crystal	space group	theory	remark	result
Ba3Y2Fe3O12	P1, #1	r2SCAN+U	-	largest atomic magnetic moment 3.89 μ_B; magnetisation μ_0M 0.00 T; lowest energy among non-FM spin configurations, referenced to FM -12 meV per magnetic atom
Li2Ni3F12	P2, #3	DFT (r2SCAN)	the magnetic order is undecided	largest atomic magnetic moment 1.69 μ_B; magnetisation μ_0M 0.00 T; lowest energy among non-FM spin configurations, referenced to FM -1 meV per magnetic atom
CrTiO3	R3c, #161	r2SCAN+rVV10	-	largest atomic magnetic moment 2.59 μ_B; magnetisation μ_0M 0.92 T
Mn3Fe2Ti3O12	P1, #1	r2SCAN+U	-	largest atomic magnetic moment 4.13 μ_B; magnetisation μ_0M 0.00 T; lowest energy among non-FM spin configurations, referenced to FM -83 meV per magnetic atom